| Compound | Space group | Theory | Theoretical density [g/cc] | Decomposition energy ΔE_d (compound minus competing phases) [meV atom⁻¹] | Cohesive energy (E_coh) [eV/atom] | D(E_F) [per eV per atom] |
|---|---|---|---|---|---|---|
| CuCr₂V | Cmme | r²SCAN | 7.16 | 40 | 3.85 | 0.38 |
| FeTh₂C₂ | I4/mmm | r²SCAN | 10.02 | -39 | 6.72 | 0.26 |